DFT results

Compound & Symmetry & System & Method & Remark & Conduction band minimum below the vacuum level [eV] & measured \\
\hline
Y$_{2}$O$_{3}$(0001) & R$\bar{3}$c, No. 167 & 10.1 Å thin film & PBE & - & 1.23 & Y2O3 (Ia-3): electron affinity 1.84 eV \\
MgGeO$_{3}$(100) & C2/m, No. 12 & 6.2 Å thin film & RPBE & - & 4.48 & - \\
In$_{3}$AlGa$_{2}$P$_{3}$As$_{3}$(10$\bar{1}$0) & P31m, No. 157 & 6.2 Å thin film & r2SCAN & doubtful: the step to a band edge, which was taken from another method's bands, may not hold here & 4.40 & - \\
cubic GeTe(100) & Fm$\bar{3}$m, No. 225 & 6.0 Å thin film & PBEsol & doubtful: the cells may differ in a second way, such as a distortion that only some of them made, so their differences needn't come from the stated change & 3.45 & GeTe (R3m): electron affinity 4.2 eV (2e+20 carriers per cm³, from Al-Al2O3-GeTe junction, tunnelling) \\
Al$_{2}$SeS & - & S-site Bi in a sheet, 1 of 8 replaced & r2SCAN & doubtful & 4.97 & - \\
rock salt BaSe(001) & - & 13.1 Å thin film & PBEsol+SOC & - & 2.49 & BaSe (cubic, Fm-3m): electron affinity 0.95 eV (298 K) \\
Sb$_{2}$Te$_{3}$ & Pnma, No. 62 & free-standing 2D crystal, 1L & PBE+D3(BJ) & - & 4.01 & - \\
Y$_{2}$ScAlO$_{6}$(11$\bar{2}$0) & R$\bar{3}$, No. 148 & 10.9 Å thin film & PBEsol & - & 2.25 & - \\
monoclinic InGaO$_{3}$(100) & - & 12.7 Å thin film & PBEsol & - & 4.93 & - \\
Sn$_{3}$ZnO$_{4}$ & Pmm2, No. 25 & free-standing 2D crystal, 2-layer & r2SCAN+D3(BJ) & doubtful & 2.70 & - \\
anhydrite (CaSO4) & Cmcm & (100) surface, 7.0 Å film & PBEsol & - & 1.76 & - \\
SnPtSe$_{4}$ & P2/m, No. 10 & free-standing 2D crystal, 1L & LDA & - & 4.81 & - \\